r²SCAN run on AlSi2Y2 (C2/m, monoclinic), neutral silicon monovacancy (VSi), 35-atom simulation cell finished: density of states within about 0.4 eV of the Fermi level = 0.405 states/eV per atom
LAK run on Al4Ir2NiRu (R-3m, rhombohedral), substitutional iron on the aluminum site (FeAl) (next to 4 Ir, 1 Ni and 3 Ru), doped with 25% iron finished: density of states within about 0.4 eV of the Fermi level = 0.246 states/eV per atom, spin polarisation near the Fermi level = 46.33 %, net spin moment of the cell = 5.01 μB, largest spin moment on one atom = 3.360 μB